{"compound": "β-gallium sesquioxide", "space_group": "C2/m", "system": "substitutional Bi on the Ga site, charge 0, on the Ga site with 6 O at 1.94 to 2.07 Å, atom: Bi with 6 O at 2.22 to 2.37 Å, part of the defect", "method": "HSE06 ΔSCF on r2SCAN geometries", "remark": "such values missed their lab check, which had only other elements; the frozen core may make Bi's shifts too large", "Bi 4f core-level binding energy shift relative to substitutional Bi on the Ga site in charge state +2 [eV]": -2.19}
{"compound": "melt-quenched amorphous InGaZnO4 (quench rate 270 K/ps)", "system": "O atom (of a hydroxyl; neighbours Ga at 2.06 Å (which has 5 O), Zn at 2.14 Å (5 O), In at 2.17 Å (6 O); H at 0.964 Å; 0.96 Å from the defect) at interstitial H (charge +1; as a hydroxyl; nearest metals Ga at 2.3 Å, In at 2.5 Å, Ga at 2.5 Å, Zn at 2.6 Å and Ga at 2.7 Å)", "method": "LAK on r2SCAN geometries", "remark": "such values missed their lab check; a learned potential made the glass", "¹⁷O C_Q [MHz]": -6.50, "quadrupole asymmetry parameter η": 0.35}
{"compound": "barium-doped HfO2, antipolar orthorhombic phase (Pbca), 3.12% of cation sites doped, 1.56% of oxygen sites vacant as compensation", "system": "clamped to the polar phase's (111) plane at -3% biaxial strain, in its own lowest orientation, one quasi-random Hf31BaO63 cell", "method": "PBEsol", "remark": "not checked against measurements", "relative energy (polar Pca2_1 film = 0) [meV per formula unit]": -35.4}
{"compound": "regular Al-O bond near the amorphous Al2O3/bixbyite In2O3(001) interface", "system": "2.8 Å into the amorphous Al2O3 from interface 1, total charge 0, reaction: Al-O + H2 → Al-H + H-O", "method": "r2SCAN", "remark": "one path at one site in one model; the bonds that change differ from those named; only H's modes are counted; not checked against measurements", "change in forward barrier height due to zero-point energy, for hydrogen [eV]": -0.078, "ZPE correction to Ea,fwd with D in place of H [eV]": -0.055, "ZPE correction to the reverse activation energy (H) [eV]": -0.151, "ΔZPE of the reverse barrier with deuterium [eV]": -0.106, "zero-point energy contribution to ΔE of reaction, with hydrogen [eV]": 0.073, "ΔE_ZPE (reaction, D) [eV]": 0.052}
{"compound": "CH2CHCH2 overlayer on Mo(110)", "system": "1.12 nm² cell", "method": "rev-vdW-DF2", "Φ(θ = 0.9 nm⁻²) [eV]": 4.34, "mean Bader charge per adsorbate at 0.9 per nm² [e]": -0.91, "Φ(θ = 1.8 nm⁻²) [eV]": 3.99, "mean Bader charge per adsorbate at 1.8 per nm² [e]": -0.95, "Φ(θ = 2.7 nm⁻²) [eV]": 3.64, "mean Bader charge per adsorbate at 2.7 per nm² [e]": -0.97}
{"compound": "CNH(ads) → CN(ads) + H(ads) on Al-terminated Al3Ta(110)", "method": "optB88-vdW//rev-vdW-DF2", "remark": "not checked against measurements", "reaction energy relative to isolated adsorbed species, without coadsorbate interactions [eV]": -0.03}
{"compound": "amorphous SiO2 with 4.1 OH per 100 Å² of surface", "system": "reaction [C4H10O2Si]H* + MoO2Cl2 → [C4H10O2Si]MoO2Cl* + HCl at a full inhibitor layer of butyltrihydroxysilane (bound by Si(nBu)(OH)3 + H* → SiC4H11O2* + H2O; 2.8 per nm²), 1.45 nm² cell", "method": "r2SCAN+rVV10", "remark": "one patch of a glass that a learned potential made; the slab has a lower form", "Bader charge of the reacting O atom at the transition state [e]": -1.40, "Bader charge of the reacting H atom at the transition state [e]": 0.46, "Bader charge of the reacting Mo atom at the transition state [e]": 2.63, "Bader charge of the reacting Cl atom at the transition state [e]": -0.48}
{"compound": "the gas-phase reaction Te(tBu)2 → TeH(tBu) + Me2C=CH2", "method": "r2SCAN-D4//PBE0-D3(BJ)", "remark": "not checked against measurements", "reaction enthalpy at 298 K [kJ mol⁻¹]": 71.5}
{"compound": "gas-phase dissociative ionization e⁻ + Al(NMe2)2 → Al(NMe2) + NMe2⁺ + 2 e⁻", "method": "PBE0-D3(BJ)//ωB97X-D3(BJ)", "remark": "not checked against measurements; a ground state's spin is unsure; the ion is taken intact, though it has a lower isomer", "thermochemical threshold at 0 K [eV]": 10.66}
{"compound": "loss of one Br atom from adsorbed ScBr2 to the Al/Sc-terminated Al3Sc(111) surface, leaving ScBr* and Br*", "method": "harmonic transition-state theory on RPBE//rev-vdW-DF2", "log10 of the forward rate coefficient in s⁻¹ at 200 °C": 2.5, "log10 of the forward rate coefficient in s⁻¹ at 300 °C": 4.3, "log10 of the forward rate coefficient in s⁻¹ at 400 °C": 5.5, "log₁₀(k_−1/s⁻¹), reverse step, per site with θ = 1 for each reacting adsorbate, T = 300 °C": 11.8}
{"compound": "adsorbed SiCl2F on silicon-terminated MoSi2(10-11) (hexagonal polymorph)", "method": "rev-vdW-DF2", "sum of net atomic Bader charges over the adsorbate [e]": -0.41, "adsorbate-induced work function change, one adsorbate per 1.07 nm² [eV]": 0.58, "highest unscaled harmonic adsorbate frequency ω_max [cm-1]": 721}
{"compound": "Os on Mo's site in free-standing monolayer 2H-MoSe2", "method": "rev-vdW-DF2", "remark": "such values missed their lab check", "(2+/+) charge transition level above the VBM [eV]": -0.11, "(2+/+) charge transition level below the CBM [eV]": 1.60, "ε(+2/+1) vs. vacuum [eV]": -5.64, "(+/0) charge transition level above the VBM [eV]": 0.54, "(+/0) charge transition level below the CBM [eV]": 0.95, "ε(+1/0) vs. vacuum [eV]": -4.99}
{"compound": "Ni(acac) adsorbed on Al/Ni-terminated NiAl(110) precovered with 12.8 Al per nm²", "system": "0.94 nm² cell, acac: acetylacetonate", "method": "rev-vdW-DF2", "remark": "an adsorbed state may be short-lived", "adsorption-induced work function change [eV]": -0.15, "highest unscaled harmonic adsorbate frequency ω_max [cm-1]": 3042}
{"compound": "HfO2 on indium-terminated (001) InP", "system": "Hf atom (bonded to 7 O at 2.05 to 2.23 Å; 1.8 Å into the amorphous HfO2 from the interface) in a stack", "method": "r2SCAN ΔSCF on HSE06 geometries", "remark": "atoms' shifts narrowly missed their lab check; one small model of the interface; the frozen core made Hf's shifts 21% too large in test molecules", "Hf 4f binding energy shift relative to the average inside the amorphous HfO2 [eV]": -0.26}
{"compound": "gaseous SnBr2I", "system": "name: dibromoiodotin", "method": "r2SCAN-D4//ωB97X-D3(BJ)", "remark": "not checked against measurements; probably a little low, as the bonds to iodine come out too short", "vertical electron affinity [eV]": 3.11, "negative-ion vertical detachment energy [eV]": 4.06}
{"compound": "hydrogen transfer from cyclo[C(CH2)CCHCHCH]* to the Sc/Si-terminated ScSi(010) surface (forming cyclo[C(CH2)CCCHCH]* + H*, axes c < a < b)", "method": "harmonic transition-state theory on optB88-vdW//rev-vdW-DF2", "remark": "the same calculation in rev-vdW-DF2 missed its lab check on barriers", "log10 of the forward rate coefficient in s⁻¹ at 200 °C": -1.6, "log10 of the forward rate coefficient in s⁻¹ at 300 °C": 1.0, "log10 of the forward rate coefficient in s⁻¹ at 400 °C": 2.8, "log₁₀(k_−1/s⁻¹), reverse step, per site with θ = 1 for each reacting adsorbate, T = 300 °C": 1.7}
{"compound": "otherwise H-covered diamond(111)", "system": "reaction CH3* → CH2* + H* (decomposition of an adsorbed fragment; the group's H moves to a surface C atom that is two bonds from its site) at two neighbouring top atoms (C-CH3 and bare C), 0.88 nm² cell", "method": "HSE06-D3(BJ)//r2SCAN+rVV10 with a CCSD(T) cluster correction", "remark": "r2SCAN+rVV10 missed its lab check on barriers", "activation energy [eV]": 1.32, "reverse activation energy [eV]": 1.35}
{"compound": "gas-phase electron-impact dissociative ionization RuF2Cl2 + e⁻ → Cl⁺ + RuF2Cl + 2e⁻", "method": "B2GP-PLYP-D3(BJ)//ωB97X-D3(BJ)", "remark": "not checked against measurements; a ground state's spin is unsure", "thermochemical threshold at 0 K [eV]": 15.07}
{"compound": "hydroxylated bixbyite In2O3(111), with 3.4 bridging OH per nm²", "system": "reaction O-H* + Hf(NEtMe)4 → O-Hf(NEtMe)3* + HNEtMe (first ligand exchange), 1.78 nm² cell", "method": "transition-state theory on HSE06-D3(BJ)//r2SCAN+rVV10", "remark": "r2SCAN+rVV10 missed its lab check on barriers; a barrierless path may exist; the products lie above the transition state", "log10 of the rate constant in s⁻¹ from the adsorbed state at 100 °C": 11.8, "log10 of the rate constant in s⁻¹ from the adsorbed state at 200 °C": 12.0}
{"compound": "Ru (elemental ruthenium)", "space_group": "Fm-3m", "system": "CTB on (111)", "method": "RPBE on r2SCAN geometries", "remark": "not checked against measurements", "fault energy per unit area [mJ/m²]": -222}
{"compound": "tetragonal (P42/nmc) Hf0.5Zr0.5O2 with Nb on 12.5% of the cation sites and N on 6.25% of the anion sites", "system": "stress-free, one quasi-random Hf14Zr14Nb4O60N4 cell", "method": "PBEsol", "remark": "the same calculation in r2SCAN+rVV10 missed its lab check", "total energy difference with respect to the polar Pca2_1 polymorph [meV per formula unit]": 45.5}
{"compound": "CH2CHI on the (111) surface of iridium", "method": "detailed balance with unit sticking on rev-vdW-DF2", "remark": "this method missed its lab check on binding energies; some starts fell apart, so it may be short-lived", "log₁₀ of the desorption rate coefficient in s⁻¹ at 200 °C": -1.5, "log₁₀ of the desorption rate coefficient in s⁻¹ at 300 °C": 1.8, "log₁₀ of the desorption rate coefficient in s⁻¹ at 400 °C": 4.1}
{"compound": "W2C (tungsten hemicarbide)", "space_group": "P-31m", "system": "Co solute, rich limits set by the pure elements or spontaneous vacancies, ignoring other compounds", "method": "r2SCAN", "remark": "this method missed its lab check; this route is in doubt", "activation energy for W-vacancy-mediated diffusion at equilibrium under W-rich conditions, referenced to the most stable site [eV]": 3.89, "equilibrium activation energy Q for diffusion via W vacancies in the C-rich limit, measured from its lowest-energy site [eV]": 3.85}
{"compound": "Si dangling bond bonded to two Si atoms and one Ge atom near the SiO2/strained Si0.75Ge0.25(110) interface, Si0.75Ge0.25 at the in-plane lattice constant of Si", "system": "0.9 Å into the Si0.75Ge0.25 from interface 2", "method": "HISS", "remark": "one site in one model; the same calculation in HSE06 failed its lab check on Si and SiC", "effective correlation energy U for defect charge q = 0 [eV]": 1.19}